Computed values

Calculations on the solution-phase ionization [VO2Cl2]⁻ + H2O ⇄ [VO2Cl2(OH)]²⁻ + H⁺ (solvent: water) with ωB97M-V/SMD//B3LYP-D4 with 12 explicit outer waters (remark: this method missed its lab check; the method's mean absolute error on like measurements is 1.6 log units) yield a pKa (25 °C) of 5.6 and a ΔG°_rxn(25 °C) of 32.0 kJ mol⁻¹.